compound; space group; method; result
SiO₂ (silica); #2; DFT (r2SCAN); closest Si–O contact distance 1.61 Å
ZrIr₄Ga₃; #123; DFT (r2SCAN); "number of electrons in occupied 4d states per Zr atom 2.9; occupied Zr 4d band center relative to the Fermi level -3.77 eV; number of electrons in occupied 5d states per Ir atom 8.1; occupied Ir 5d band center relative to the Fermi level -3.25 eV; number of electrons in occupied 4s states per Ga atom 1.0; occupied Ga 4s band center relative to the Fermi level -8.21 eV"
KTaF₆ (potassium hexafluorotantalate); #132; DFT (r2SCAN); energy offset between the first and second valence bands 0.00 eV
Pt₃Se₄; #227; DFT (r2SCAN); "platinum 5d density of states at the Fermi energy per eV per platinum atom 0.26; selenium 4p density of states at the Fermi energy per eV per selenium atom 0.23"
Au3TiTe4; P-43m; r2SCAN+rVV10; volume per atom 28.9 Å³/atom
CdInIBr₄; #12; r2SCAN+rVV10; volume per atom 39.4 Å³/atom
BiInSn2S5; Cmc21; r2SCAN + spin-orbit coupling; "SOC-induced valence-band spin splitting 22 meV; spin splitting of the conduction band 100 meV; coefficient α of the linear-in-k spin splitting in the conduction band 1.1 eV Å"
LuCoSi; #62; DFT (r2SCAN); "number of electrons in occupied 5d states per Lu atom 2.4; occupied Lu 5d band center relative to the Fermi level -2.84 eV; number of electrons in occupied 4f states per Lu atom 14; occupied Lu 4f band center relative to the Fermi level -4.27 eV; number of electrons in occupied 3d states per Co atom 7.9; occupied Co 3d band center relative to the Fermi level -1.83 eV"
Hf₂N (dihafnium nitride); #164; DFT (r2SCAN); "N quadrupolar coupling magnitude 0.181 MHz; highest ν_NQR(N) 0.136 MHz"
LaAtBr; #63; r2SCAN+rVV10; N(EF) including spin-orbit coupling 0.34 per eV per atom
VPd6Au3; P21/m; DFT (r2SCAN); magnetic moment 0.16 μB/atom
BaCu₃Ga₂; #63; DFT (r2SCAN); "barium 5d density of states at the Fermi energy per eV per barium atom 0.79; copper 3d density of states at the Fermi energy per eV per copper atom 0.11; gallium 4s density of states at the Fermi energy per eV per gallium atom 0.051; gallium 4p density of states at the Fermi energy per eV per gallium atom 0.49"
Hf; P63/mmc; DFT (r2SCAN); "reflectance at a wavelength of 450 nm 48 %; reflectance at a wavelength of 550 nm 47 %; reflectance at a wavelength of 633 nm 56 %; reflectance at a wavelength of 650 nm 58 %"
Ta2MoB2; P4/mbm; DFT (r2SCAN); N(EF) 0.21 per eV per atom
Ca₃Mg₃In₂Ga; #189; DFT (r2SCAN); ΔEf -0.41 eV per atom
AgAlP₂S₆; #5; r2SCAN+rVV10; elastic modulus c46 -1.2 GPa
Sm₂AlGe₃; #62; DFT (r2SCAN); "number of electrons in occupied 4p states per Ge atom 2.9; occupied Ge 4p band center relative to the Fermi level -3.05 eV"
MoCrIr2; P4/mmm; DFT (r2SCAN); "unscreened plasma energy of the conduction electrons 5.66 eV; lowest bare plasma energy over all polarisations 4.78 eV; lowest plasmon energy 12.60 eV; solar absorptivity of the opaque material 34 %; visible light transmittance of a 10 nm film 11 %; energy width ΔE of the hyperbolic window 0.00 eV"
WAl₁₄; #136; DFT (r2SCAN); "unscreened plasma energy of the conduction electrons 4.40 eV; lowest bare plasma energy over all polarisations 4.07 eV; lowest plasmon energy 16.81 eV; negative of the ratio of the real to the imaginary part of the permittivity at 633 nm 0.52; solar absorptivity of the opaque material 23 %; visible light transmittance of a 10 nm film 8 %"
Cs₃Pm₂SmTe₆; #12; r2SCAN+rVV10; "electron density-of-states effective mass 1.2 m0; CB effective density of states at room temperature 3.3e+19 per cm³; energy separation between the two lowest conduction bands 0.27 eV; mh* 0.54 m0; hole density-of-states effective mass 1.1 m0; valence band effective density of states Nv at room temperature 2.9e+19 per cm³"
FeZr6Br14; Cmce; r2SCAN+rVV10; B0 24 GPa
Ca₂LuSbO₆; #148; DFT (r2SCAN); "E_above_hull 27 meV atom⁻¹; cohesive energy per atom 5.73 eV per atom; ρ 6.02 g/cm3; formation enthalpy with spin-orbit coupling -2.921 eV per atom"
BaAu₃Si₂; #12; DFT (r2SCAN); "real part of the dielectric constant at a wavelength of 633 nm -1.4; imaginary relative permittivity (2nk) at 633 nm 20"
Pd₉PtCu₂; #123; DFT (r2SCAN); B0 185 GPa